First-principles data

With MS-B86bl, we obtain for TiMoSi2 in C2/m a formation energy of -0.3 eV atom⁻¹.
Calculations on Sc6RuP2 in P-62m with r2SCAN+D3(BJ)-ATM yield a density of states within about 0.2 eV of the Fermi energy of 1.116 states/eV per atom.
Calculations on Zn2PBr in I-42d (-1.5% uniaxial strain along [001], other dimensions held) with PBEsol yield a lowest ω_opt(Γ) (< 0 if imaginary) of 47.27 cm-1, an orientationally averaged electronic relative permittivity εr,∞ of 6.748, a directionally averaged long-wavelength refractive index of 2.598 and a birefringence Δn (ne − no) of 0.030.
With HSE06, we obtain for Nb3CrC4 in Pm-3m (+2% biaxial strain in the (001) plane, other dimensions held) a total magnetic moment per atom of 0.3 μB per atom.